First-principles data

1. Hg₃TiMoO₂F₈ (space group P1): r²SCAN volume 17.9 Å³/atom